DFT results

r²SCAN gives near-interfacial V_O defect with one H atom added, a-SiO2 on a-InGaZnO4, model #2 (in the amorphous InGaZnO4, 0.5 Å away from interface 1) (remark: one site in one model; includes a wider rearrangement of the stack; a lower structure may be missing; the passivant doesn't stay bonded at the defect; not checked against measurements) a hydrogen binding energy with respect to interstitial H 5.0 Å into amorphous SiO2 (positive = bound), Fermi level at the valence-band maximum of amorphous InGaZnO4 of 0.68 eV and a hydrogen binding energy with respect to interstitial H 5.0 Å into amorphous SiO2 (positive = bound), Fermi level at the conduction-band minimum of amorphous InGaZnO4 of 0.68 eV.